Computed values

Q: What does transition-state theory on rev-vdW-DF2//r2SCAN+rVV10 (no better than guessing on published processes) give for the initial uptake of tricarbonyl(trimethylenemethane)ruthenium with no inhibitor on bare Pt(111) vs. a-SiO₂ (4.1 OH/nm²) (precursor supplied at 10 Pa) (remark: this method missed its lab check on sticking probabilities; first steps on ideal surfaces, not a film's selectivity; one patch of a glass that a learned potential made; the limits are for a further step that takes 1 s or no time; the reference surface relaxed to a lower form; the slab has a lower form; this approach missed its lab check on selectivity; uptake on Pt(111) may be too high)?
A: The lower limit of log10 of the uptake rate on Pt(111) over that on SiO2 (250 °C) is 7.9, the lower limit of log10 of the uptake rate on Pt(111) over that on SiO2 (350 °C) is 7.5, the upper limit of log10 of the uptake rate on Pt(111) over that on SiO2 (250 °C) is 10.3 and the upper limit of log10 of the uptake rate on Pt(111) over that on SiO2 (350 °C) is 11.6.